Simulation summary

With PBEsol, we obtain for Mn3NiN (No. 115) a magnetization M of 0.00 μB per atom.

With LDA, we obtain for TiNiIn (P63/mmc) (on the lattice of TiPtIn) a magnetization M of 0.00 μB per atom.

Calculations on Ta2Al3Co3 (No. 21) with LAK (remark: doubtful) yield a magnetization M of 0.47 μB per atom.

With PBEsol+U, we obtain for Ca2ZrMnO6 (No. 225) (remark: not the ground state) a magnetization M of 0.30 μB per atom.